Task: estimate the hybrid DFT (HSE06) result for Mg4InSbTe4 in Cmc21.
Answer: computed VBM–CBM gap 2.23 eV

Q: What does r2SCANh give for Sr7PtSn8O24 in P4mm?
A: The average volume per atom is 13.3 A^3/atom.

Task: estimate the DFT (r2SCAN) result for Na2AgAl13Te20 in P1.
Answer: net magnetization 0.00 μB per atom

Task: estimate the r2SCAN+rVV10 result for RbSc7Ta2B16O2 in R-3m.
Answer: computed VBM–CBM gap 0.00 eV

Task: estimate the DFT (r2SCAN) result for the (001) surface of Li4CaO in P4/nmm.
Answer: r2SCAN energy change on adsorption of NH3 without dissociation -0.58 eV

Task: estimate the r2SCAN, against HSE06's band edges result for a substitutional N impurity at the O site (N_O) in Ga4As2O9 in Pbam.
Answer: acceptor energy level EA measured from the top of the valence band 1.85 eV and deepest-level depth for N 1.85 eV

Q: What does DFT (r2SCAN) give for interstitial O in Ba4Y2Cu6O13 in Pmmm?
A: The binding energy of a single interstitial O atom is 1.02 eV, the lattice volume expansion due to a single oxygen interstitial is -0.7 Å^3, the change in total cell magnetisation on addition of one oxygen atom is 0.01 μ_B and the magnitude of ΔV on incorporation of one O atom is 0.7 Å^3.

Task: estimate the DFT (r2SCAN) result for H in an interstitial position (H_i) in ScZr2NbN4 in P63/mmc.
Answer: binding energy of a single interstitial H atom -1.39 eV, lattice volume expansion due to a single hydrogen interstitial 2.6 Å^3 and change in total cell magnetisation on addition of one hydrogen atom 0.00 μ_B

Task: estimate the RPBE result for the Pd2PTe3 (0001) surface in P-3m1.
Answer: H adsorption energy (RPBE) -0.53 eV

Q: What does DFT (PBEsol) give for the Mg2Ta2Mo3N8 (112) surface in Cmc21 (remark: may be polar)?
A: The surface energy σ is 2.55 J/m2.

Q: What does DFT (r2SCAN) give for WFe6Ga2 in P-31m?
A: The mass density is 9.65 g/cc, the ΔE vs. competing phases is 116 meV/atom, the energy of cohesion is 4.62 eV/atom and the DOS(EF) is 0.50 per eV per atom.

Q: What does r2SCAN+rVV10 give for Cr23RuO72 in Pm (remark: the magnetic order is undecided)?
A: The net magnetization is 0.02 μB per atom.

Q: What does r2SCAN+rVV10 give for KHf2Se4 in Cmcm?
A: The net magnetization is 0.07 μB per atom.

Task: estimate the r2SCAN+rVV10 result for the MgPtTe (331) surface in F-43m.
Answer: surface energy σ 0.89 J/m2

Q: What does hybrid DFT (HSE06) give for RbNaGe2O5 in Pna21?
A: The computed minimum direct band gap is 4.83 eV, the mass density is 3.78 g/cc and the ΔE vs. competing phases is 3 meV/atom.

Q: What does DFT (r2SCAN) give for HfZrN2IBr in P2?
A: The computed VBM–CBM gap is 2.27 eV.